Computed values

triclinic Rb3K11(Se3)(PO4)4 (P1) / DFT-HSE06 / calculated minimum vertical gap between the valence and conduction bands 2.17 eV / calculated Eg (with SOC) 1.94 eV
monoclinic Gd2GeO5 (P21/c) / DFT-r2SCAN / density 7.10 g/cm3 / formation energy with respect to competing phases -5 meV atom⁻¹ / cohesive energy of the solid 6.36 eV per atom [measured: density = 7.07 g/cm³]
LiMn2F9 (P321) / DFT-r2SCAN / net magnetic moment μ 0.00 Bohr magnetons per atom
monoclinic CuCdSi3As5 (P21) / r2SCAN+rVV10 / net magnetic moment μ 0.00 Bohr magnetons per atom
rhombohedral mercury titanium nitride Hg2Ti4N3 (R-3m) / DFT-r2SCAN / net magnetic moment μ 0.00 Bohr magnetons per atom
orthorhombic yttrium ruthenium oxide YRu2O6 (Pbcn) / DFT-r2SCAN / site magnetic moment (max.) 1.09 Bohr magnetons / magnetisation μ0M 0.00 T / absolute value of the spin polarization at EF 0.00 % / min(E_non-FM) − EFM -144.8 meV per magnetic atom
Ba2FeCrO5 (P4/nmm) / r2SCAN+U / calculated E_gap 0.00 eV
LiAlH4 (P2/c) / DFT-r2SCAN / density 1.25 g/cm3 / formation energy with respect to competing phases 10 meV atom⁻¹ / cohesive energy of the solid 2.64 eV per atom [measured: LiAlH4 (P21/c): density = 917 kg/m³ (298 K), cohesive energy = 1472.7 kJ/mol (standard enthalpy of atomisation at 298 K)]
monoclinic silver scandium ruthenium oxide Ag2ScRuO5 (P2/c) / DFT-r2SCAN / mean atomic volume 14.3 Å³/atom
tetragonal Li2BeSiO4 (I-4) / r2SCAN+rVV10 / shear modulus 76 GPa / Young's modulus 188 GPa
hexagonal bismuth niobium oxide BiNb2O7 (P63/mmc) / r2SCAN+rVV10 / mean atomic volume 14.4 Å³/atom
rhombohedral Zr3O5Se (R-3m) / r2SCAN+rVV10 / E_f -3.38 eV per atom
tetragonal magnesium hafnium nitride MgHfN2 (I41/amd) / DFT-r2SCAN / density 8.59 g/cm3 / formation energy with respect to competing phases -158 meV atom⁻¹ / cohesive energy of the solid 6.09 eV per atom
La3AcAl4O12 (I4/mmm) / DFT-HSE06 / mean atomic volume 10.9 Å³/atom
Ga2TiS5 (P3m1) / r2SCAN+rVV10 / net magnetic moment μ 0.00 Bohr magnetons per atom
tetragonal TiCu3Au2 intermetallic (P4/mmm) / DFT-r2SCAN / mean atomic volume 14.3 Å³/atom
orthorhombic chromium titanium oxide CrTiO4 (Cmmm) / r2SCAN+U / site magnetic moment (max.) 1.94 Bohr magnetons / magnetisation μ0M 0.39 T / absolute value of the spin polarization at EF 100 % / min(E_non-FM) − EFM 28 meV per magnetic atom
HgReCl6 (R-3) / r2SCAN+rVV10 / shear modulus 14 GPa / Young's modulus 36 GPa
MoF4 (I4/mmm) / r2SCAN+U+rVV10 / E_f -2.66 eV per atom
cubic NaZnBi intermetallic (F-43m) / r2SCAN+rVV10 / shear modulus 25 GPa / Young's modulus 62 GPa
CsMn4AsS3 (P42/m) / DFT-HSE06 / calculated E_gap 2.34 eV
monoclinic gallium hafnium oxide Ga2HfO3 (P21/c) / DFT-r2SCAN / E_f -2.44 eV per atom
La3ScGe3 (Cmce) / DFT-r2SCAN (remark: the magnetic order is undecided) / net magnetic moment μ 0.09 Bohr magnetons per atom
cubic titanium manganese zinc nitride Ti3MnZn2N (Fd-3m) / DFT-PBEsol / shear modulus 92 GPa / Young's modulus 231 GPa
orthorhombic Sc6MnNi intermetallic (Amm2), spin-restricted / DFT-r2SCAN / E_f -0.02 eV per atom
hexagonal Sc2Be2C2S (P63/mmc) / DFT-r2SCAN / shear modulus 122 GPa / Young's modulus 289 GPa
orthorhombic barium carbide BaC2 (Cmce) / DFT-HSE06 / calculated minimum vertical gap between the valence and conduction bands 3.52 eV
h-YFeO3 (P63cm) / DFT-r2SCAN / density 5.14 g/cm3 / formation energy with respect to competing phases 20 meV atom⁻¹ / cohesive energy of the solid 6.25 eV per atom [measured: YFeO3 (perovskite, Pnma): density = 5.667 g/cm³ (from unit-cell volume)]
Cr2ZnGe (I4/mcm) / DFT-r2SCAN / E_f 0.01 eV per atom
Ba3HfO5 (P4/mmm) / DFT-r2SCAN / E_f -3.25 eV per atom
tetragonal yttrium cobalt germanide YCoGe (P4/nmm) / DFT-r2SCAN / formation energy with respect to competing phases 7 meV atom⁻¹ / DOS at EF 0.32 per eV per atom
trigonal gold tin germanide AuSn5Ge (P3m1) / DFT-r2SCAN / density 6.89 g/cm3 / formation energy with respect to competing phases 38 meV atom⁻¹ / cohesive energy of the solid 3.37 eV per atom / DOS at EF 0.19 per eV per atom